Task: estimate the DFT-HSE06 result for a beryllium dopant on a silicon site paired with a vanadium dopant on a silicon site in 4H-SiC (4H polytype, charge -2, spin 1/2, on the hexagonal site of Si and the quasi-cubic site of Si, about Cs symmetry, nucleus: Si with 4 C at 1.85 to 1.89 Å, 3.15 Å from the atom with the most spin, mean of 2 alike) (remark: the isotropic part lacks core polarization).
Answer: isotropic HFCC of ²⁹Si -19.0 MHz and anisotropic ²⁹Si hyperfine constant b (A∥ = a + 2b) -1.26 MHz

Q: What does PBEsol on HSE06 geometries give for platinum on a lattice site paired with tellurium on a lattice site in Si (charge +1, spin 1/2, about Cs symmetry, nucleus: Si with 1 Pt at 2.32 Å and 3 Si at 2.33 to 2.41 Å, 2.32 Å from the atom with the most spin, mean of 2 alike) (remark: the isotropic part lacks core polarization)?
A: The isotropic HFCC of ²⁹Si is -16.4 MHz and the anisotropic ²⁹Si hyperfine constant b (A∥ = a + 2b) is -4.58 MHz.